formula, space group, case, theory, calculated Eg [eV]
HfPt2Ge3, Pm, -, HSE03, 0.00
Rb2Sb2STe2Se, P1, -, DFT-HSE06, 1.88
AgAuAs2O4, Pm, -, DFT-HSE06, 2.25
ordered Sc0.75Al0.25N, Pm-3m, at 2 GPa, LC-ωPBE, 6.31
TiV3C2P2, P3m1, -, DFT-HSE06, 0.00
NbCo4Al, F-43m, uniaxial [001] strain of -0.75%, DFT-HSE06, 0.00
BeSnP2, I-42d, -, DFT-HSE06, 1.67
GeSbSe3, R-3, -, PBEsol+D3(BJ), 0.00
TiIr2Ga, Fm-3m, -, DFT-HSE06, 0.00
Cd3Hg2S4Te, Imm2, -1.5% equibiaxial strain in (100), HISS+SOC, 1.00
Nb2BSb, P6_3/mmc, same cell size and shape as Nb2BAs, DFT-HSE06, 0.00
InGaAl2Sb4, P-42m, -, DFT (LDA), 0.24